Computed values

crystal & symmetry & method & remark & energy relative to the P-62m structure [meV/atom] \\
\hline
orthorhombic Ca₂In & Cmcm & LDA & doubtful: it includes the strain energy of another functional's geometry & 68.76 \\
tetragonal GePd₂ & P4/nmm & WC & doubtful: it includes the strain energy of another functional's geometry & 55.66 \\